Simulation summary

monoclinic HfO2 (space group P2_1/c), S substituting for O adjacent to Nb substituting for Hf, charge 0, spin 1/2, on the O site with 3 Hf at a mean 2.08 Å, about C1 symmetry, nucleus: Hf with 7 O at 2.04 to 2.23 Å, 3.49 Å from the atom with the most spin | r2SCAN on HSE06 geometries (remark: hardly checked against measurements for such a metal; the isotropic part lacks core polarization) | isotropic ¹⁷⁷Hf hyperfine coupling a 11.4 MHz | axial ¹⁷⁷Hf hyperfine coupling b (A∥ = a + 2b) 0.38 MHz